DFT results

[DFT (PBEsol)] HfNbCSi (space group R3m, No. 160): density of states within about 0.2 eV of the Fermi level = 0.644 states/eV per atom, mean Fermi velocity = 3.773 10⁵ m/s
[DFT (PBE)] Sn2Si2Ge3C (space group Cm), +1.5% biaxial strain in the (100) plane: lattice constant a = 14.78 Å, lattice constant b = 3.939 Å, lattice constant c = 7.054 Å, density = 4.803 g/cm³, mean distance to the nearest neighbour = 2.307 Å, shortest distance from C to its first shell of neighbours = 2.075 Å
[DFT (PBE)] Tl₂In₂IClBr₂ (space group P4mm, No. 99): formation energy = -0.78 eV per atom
[DFT (PBE)] LaCeH6 (space group R-3m), +3% biaxial strain in the (11-20) plane, other dimensions held (remark: doubtful): density of states within about 0.2 eV of the Fermi level = 0.896 states/eV per atom